r2SCAN run on RhAl [Pm-3m], O trapped at a vacancy of Al, O next to 4 Al and 1 Rh, one Rh atom moved from its own site to a site of Al, including the vacancy's formation, O taken from H2O with release of H2, removed Al referred to the pure element (remark: not checked against measurements) finished: solution energy without ZPE correction = 4.67 eV, heat of solution with zero-point correction = 4.43 eV